{"compound": "beta-Mn2V2O7", "system": "+3% uniaxial strain along [100]", "method": "DFT-r2SCAN", "remark": "doubtful", "electron effective mass [m_e]": 1.47}
{"compound": "PdPt3Se3Te", "space_group": "Pm, No. 6", "method": "DFT-HSE06", "theoretical smallest direct gap [eV]": 0.338}
{"compound": "Sn2GeSiO8", "space_group": "I-4, No. 82", "system": "-0.75% biaxial strain in the (100) plane", "method": "rigid-ion Morse (force field)", "energy relative to the unstrained cell [meV/atom]": 0.463, "mean in-plane stress, positive in tension [GPa]": -1.352}
{"compound": "CoAgZn2", "space_group": "P4/mmm, No. 123", "system": "-0.5% biaxial strain in the (001) plane", "method": "DFT-PBEsol", "mean Fermi velocity [10⁵ m/s]": 4.644}
{"compound": "PdNi6AgIn4", "space_group": "Pmm2, No. 25", "method": "PET-OMat-S (machine-learned potential)", "remark": "without LO-TO splitting", "highest zone-center phonon [cm-1]": 252}
{"compound": "PbSn5O6", "space_group": "P4mm, No. 99", "method": "rev-vdW-DF2", "theoretical smallest direct gap [eV]": 1.520}
{"compound": "ScAlNb2O8", "space_group": "C222", "system": "+3.6% biaxial strain in the (010) plane", "method": "DFT-r2SCAN", "remark": "doubtful", "hole mass (harmonic mean over directions) [m_e]": 3.167, "energy relative to the unstrained cell [meV/atom]": 30.63}
{"compound": "ScAsSe2Te", "space_group": "R3m, No. 160", "method": "PBE+D3(BJ)", "formation energy [eV/atom]": -0.9}
{"compound": "LaCuOSe", "space_group": "P4/nmm, No. 129", "method": "r²SCAN+D3(BJ)", "hole mass (harmonic mean over directions) [m_e]": 0.656, "measured": "LaCuOSe (P4/nmm): hole mass = 1.6 m_e (1.7e+21 carriers per cm³, 298 K, Mg-doped, degenerate p-type, epitaxial film, free-carrier absorption)"}
{"compound": "DyLaNi2C4", "space_group": "Amm2", "method": "SevenNet-l3i5 (machine-learned potential)", "volume [Å³/atom]": 13}
{"compound": "HfO2", "space_group": "P3_221, No. 154", "method": "DFT-r2SCAN", "formation energy [eV/atom]": -3.5, "measured": "HfO2 (phase not stated): formation enthalpy = -271.5 kcal/mol, or -3.924 eV/atom (298 K)"}
{"compound": "W2Ti2Si3Ge", "space_group": "Pmm2, No. 25", "system": "+1% biaxial strain in the (010) plane", "method": "DFT-PBEsol", "longest distance from Ti to its first shell of neighbours [Å]": 3.072, "strain normal to the (010) plane [%]": -0.832}